DFT results

r²SCAN+rVV10 gives a surface Ru atom (bonded to 9 Ru, and to S of the adsorbate; level with the adsorbate-free surface's top heavy atom; one of 2 alike) beside intact adsorbed SF4 on adsorbate-free Ru (0001) facet (coverage 0.99 per nm²) (remark: at best metastable, as a reacted form is lower) a length of the shortest ruthenium–ruthenium bond of 2.61 Å, a longest Ru–Ru bond length of 2.72 Å and a length of the Ru-S bond to the adsorbed species of 2.36 Å.
rev-vdW-DF2//r²SCAN+rVV10 gives the reaction O-SiH(NMe2)2* + H2O → O-SiH(NMe2)(OH)* + HNMe2 (co-reactant's ligand exchange; following O-H* + SiH(NMe2)3 → O-SiH(NMe2)2* + HNMe2; the grafted Si is bonded to one O of the surface) on hydroxylated (101) surface of α-cristobalite SiO$_2$, 4.9 OH nm⁻², all single silanols (1.63 nm² cell) (remark: not checked against measurements; other bonds change too; the by-product is still bonded) an energy of the adsorbed products relative to the separated reactants, before desorption of -0.32 eV and an energy needed to release the adsorbed product into the gas phase of -0.03 eV.
ωB97M-V//ωB97X-D3(BJ) gives gaseous InH3(OMe2) (name: (dimethyl ether)trihydridoindium) an In(5p) character of the attached electron's orbital after anion fragmentation of 75 %, an In(5s) character of the attached electron's orbital after anion fragmentation of 12 %, a H(1s) character of the attached electron's orbital after anion fragmentation of 9 % and an RMS orbital radius r$_{rms}$ of the additional electron in the fragmented negative ion of 2.2 Å.
r²SCAN with semicore states gives an O atom (bonded to 3 In at 2.06 to 2.15 Å) in low-density amorphous InGaZnO$_4$ (4.75 g/cm³) (defect-free, quenched sample 3) (remark: such values missed their lab check; a learned potential made the glass) a ¹⁷O quadrupolar coupling constant C_Q of 4.12 MHz.
r²SCAN ΔSCF on r²SCAN+rVV10 geometries gives a C atom (bonded to 2 H, C and S) of intact adsorbed EtSH on p(2×2) asymmetric-dimer reconstruction of clean Si(100) (coverage 0.85 per nm²) (remark: not checked against measurements; at best metastable, as a reacted form is lower; less sure, as electrons probably drifted into a level that the hole pulls down) a core-level C 1s binding-energy shift (relative to C bonded to 2 H, C and S in gaseous EtSH) of -0.80 eV and a final-state (screening) part of the C 1s shift (relative to C bonded to 2 H, C and S in gaseous EtSH) of -2.26 eV.
transition-state theory on r²SCAN+rVV10 gives the reaction [C4H7O]* + Mo(PhEt)2 → [C4H7O]Mo(PhEt)* + PhEt (Mo(PhEt)2 = bis(ethylbenzene)molybdenum) at a full inhibitor layer of butanal (bound by butanal → C4H7O* + ½ H2; 5.9 per nm²) on bare (110) face of molybdenum (1.54 nm² cell, gas at 10 Pa) (remark: not checked against measurements; a higher saddle may lie on the way; a product has no bond to the surface, and might desorb; from a constrained structure, not a true saddle; the separated products may be too high; the true top may be higher; with estimated vibrations) a log10 of net reaction events per site per second at 150 °C, disregarding competing reactions of -33.9, a log10 of net reaction events per site per second at 250 °C, disregarding competing reactions of -27.9 and a log10 of net reaction events per site per second at 350 °C, disregarding competing reactions of -23.7.
optB88-vdW//r²SCAN+rVV10 predicts that the reaction C2H3O2* + H2 → AcOH + H* at a full inhibitor layer of acetic acid (bound by AcOH + OH* → C2H3O2* + H2O; 6.7 per nm²) on amorphous HfO$_2$ surface with an OH density of 6.7 nm⁻² (1.19 nm² cell) (remark: r2SCAN+rVV10 missed its lab check on layers' densities and losses; an approximate top, which may be no true saddle; an unconfirmed saddle; one patch of a glass that a learned potential made) has an E$_a$ from the adsorbed state of 2.08 eV and a transition-state energy relative to the separated reactants of 1.95 eV.
r²SCAN with spin–orbit coupling + Boltzmann transport with a constant relaxation time predicts that LaIr2Ge2 (P4/nmm) (r2SCAN structure) (remark: the same calculation in r2SCAN missed its lab check on Hall coefficients for a constant mean free path; a component's sign depends on the scattering that is assumed; so anisotropic that a polycrystal's value can lie far from the mean) has a weak-field ordinary Hall coefficient at 295 K with the magnetic field along the a axis of 5.18 ×10⁻¹⁰ m³/C, an ordinary Hall coefficient R$_0$ in the low-field limit (T = 295 K, H ∥ c, negative for electrons) of -0.867 ×10⁻¹⁰ m³/C and a directional mean of the ordinary Hall coefficient for ω$_{cτ}$ ≪ 1 at 295 K (R$_H$ < 0 for electrons) of 3.17 ×10⁻¹⁰ m³/C.